Simulation summary

We ran r²SCAN on Rb7Pb4O12 [P-1] and found that its E_form is -1.23 eV per atom.

When triclinic Bi3AlO6 (bismuth aluminum oxide) [P1, No. 1] is calculated with r²SCANh, the E_form is -1.72 eV per atom.

We ran r²SCAN+rVV10 on monoclinic Li2VF6 (lithium vanadium fluoride) [C2/m, No. 12] and found that its E_form is -3.21 eV per atom.

When monoclinic Sr7Sc16TeSe32 [C2/m, No. 12] is calculated with HSEsol, the E_form is -1.94 eV per atom.

When orthorhombic K6Li3Al3Sb2As4 [C222, No. 21] is calculated with r²SCAN+rVV10, the E_form is -0.70 eV per atom.

We ran HSE06 on RaSn2O5 [Cmce] and found that its E_form is -1.90 eV per atom.

We ran HSE06 on orthorhombic BFO (BiFeO3) [Pcca, No. 54] and found that its E_form is -1.44 eV per atom.

When trigonal Al2WO6 (aluminum tungsten oxide) [P-31m, No. 162] is calculated with r²SCAN+U, the E_form is -2.84 eV per atom.

When rhombohedral Dy-Th-Ru compound Dy3ThRu3 [R3m, No. 160] is calculated with r²SCAN, the E_form is -0.46 eV per atom.

When monoclinic Nb3Mo18Tc4S47 (niobium molybdenum technetium sulfide) [Cm, No. 8] is calculated with r²SCAN+rVV10, the E_form is -0.94 eV per atom.

We ran r²SCAN on La3CuS5 [Pnma] and found that its E_form is -2.14 eV per atom.

When hexagonal iron germanide (FeGe) [P6_3/mmc, No. 194] is calculated with r²SCAN, the E_form is -0.01 eV per atom.

We ran r²SCAN on hexagonal Lu2TaSnC2 (lutetium tantalum tin carbide) [P6_3/mmc, No. 194] and found that its E_form is -0.77 eV per atom.

When monoclinic La2ZnP4 (lanthanum zinc phosphide) [P2_1, No. 4] is calculated with HSE06, the E_form is -1.09 eV per atom.

We ran r²SCAN+U on Fe2(SeO3)2(SeO4) [P-1] and found that its E_form is -1.13 eV per atom.

We ran r²SCAN on triclinic CaSn3O7 (calcium tin oxide) [P-1, No. 2] and found that its E_form is -2.08 eV per atom.